We ran DFT (r2SCAN) on the Ca-Pb compound CaPb3 [Pm-3m] and found that its total magnetic moment per atom is 0.00 μ_B/atom. We ran DFT (r2SCAN) on the yttrium nickel germanide YNi6Ge4 [R-3m] (remark: the magnetic order is undecided) and found that its total magnetic moment per atom is 0.11 μ_B/atom. When Lu4GaS3 [I4/mmm] is calculated with r2SCAN+rVV10, the total magnetic moment per atom is 0.00 μ_B/atom. When the Sc-Pd-Sn compound ScPd3Sn [Cmcm] is calculated with DFT (r2SCAN), the total magnetic moment per atom is 0.00 μ_B/atom. When the lead zinc telluride Pb15ZnTe16 [Im-3m] is calculated with HSEsol, the total magnetic moment per atom is 0.00 μ_B/atom. When the Ho-Cd compound HoCd [Pm-3m] is calculated with DFT (r2SCAN) (remark: 4f moments left out), the total magnetic moment per atom is 0.00 μ_B/atom. We ran DFT (r2SCAN) on the titanium tin vanadium oxide Ti16Sn3VO40 [P1] and found that its total magnetic moment per atom is 0.00 μ_B/atom. When the scandium telluride Sc2Te [Pnma] is calculated with DFT (r2SCAN), the total magnetic moment per atom is 0.00 μ_B/atom.